Simulation summary

Calculations on Ni₂AuSn₄ (R-3m) with r²SCAN yield a mean density of states in a window of roughly ±0.2 eV centred on E_F of 0.348 states/eV per atom.

Calculations on YScAu₂Si₂ (P3m1) (at 4 GPa) with PBEsol yield a mean density of states in a window of roughly ±0.2 eV centred on E_F of 0.351 states/eV per atom.